First-principles data

r²SCAN+rVV10 gives intact In–O bond near the amorphous SiO2/amorphous InGaZnO4 interface (1.8 Å into the amorphous InGaZnO4 from interface 1, total charge 0, reaction: In-O + H2 → In-H + H-O) (remark: one path at one site in one model; not checked against measurements) a forward barrier of 0.24 eV, a reverse barrier of 0.05 eV and a reaction energy (final less initial state) of 0.19 eV.

r²SCAN gives the As_2O≡Ga• defect near the interface of Al2O3 on cation-ended In0.5Ga0.5As(001) (0.5 Å into the In0.5Ga0.5As from interface 1, the upper cation-terminated (001) face of In0.5Ga0.5As against Al2O3, total charge +1, reaction: Ga-H + H in a bond of the channel → bare Ga + H2) (remark: one path at one site in one model; the bonds that change differ from those named; the reactants have a lower arrangement; not checked against measurements) a forward barrier of 0.75 eV.

HSE06 predicts that host-network oxygen near the interface of a-In2O3 covered by a-HfO2 (5.4 Å into the amorphous HfO2 from interface 1, total charge +1, reaction: O-H → H on another O, sought towards the channel's middle) (remark: one path at one site in one model; not checked against measurements) has a forward barrier of 0.45 eV, a reverse barrier of 0.80 eV and a reaction energy (final less initial state) of -0.36 eV.

r²SCAN gives a threefold-coordinated Ga atom with one dangling bond and three N neighbours, near the interface between SiO2 and the polar faces of GaN (0.7 Å into the GaN from interface 1, the Ga face, (0001), of GaN against SiO2, total charge +1, reaction: Ga-H + H on an anion → bare Ga + H2) (remark: one path at one site in one model; not checked against measurements) a forward barrier of 0.47 eV.

r²SCAN predicts that host-network oxygen near the interface of a-In3GaZn2O8 covered by a-HfO2 (6.4 Å into the amorphous In3GaZn2O8 from interface 1, total charge +1, reaction: O-H → H on another O, sought towards the channel's middle) (remark: one path at one site in one model; may include a change elsewhere in the stack; not checked against measurements) has a forward barrier of 0.32 eV, a reverse barrier of 0.04 eV and a reaction energy (final less initial state) of 0.28 eV.

r²SCAN+rVV10 predicts that intact Ga–O bond near the amorphous Al2O3/amorphous InGaZnO4 interface (1.1 Å into the amorphous InGaZnO4 from interface 2, total charge 0, reaction: Ga-O + H2 → Ga-H + H-O) (remark: one path at one site in one model; may include a change elsewhere in the stack; the bonds that change differ from those named; not checked against measurements) has a forward barrier of 0.61 eV, a reverse barrier of 0.11 eV and a reaction energy (final less initial state) of 0.50 eV.

HISS predicts that a Si dangling bond with two C back-bonds and one N back-bond near the nitridated SiO2/4H-SiC(11-20) interface (0.6 Å into the 4H-SiC from interface 2, total charge 0, reaction: Si• + H2O → Si-OH + H) (remark: one path at one site in one model; the bonds that change differ from those named; an end point may not be fully relaxed; the path dips below its start; the reactants have a lower arrangement; not checked against measurements) has a forward barrier of 1.01 eV and a reaction energy (final less initial state) of 0.05 eV.

LC-ωPBE gives Si_db (back-bonded to two Si and one O) in the vicinity of the interface of HfO2/SiO2 on a Si(001) substrate (model no. 2) (0.5 Å into the Si from interface 4, the lower (001) face of Si against SiO2, total charge 0, reaction: Si• + H2 → Si-H + H) (remark: one path at one site in one model; the released atom ends up bonded, not free; the same calculation in HSE06 missed its lab check) a forward barrier of 1.16 eV, a reverse barrier of 1.48 eV and a reaction energy (final less initial state) of -0.31 eV.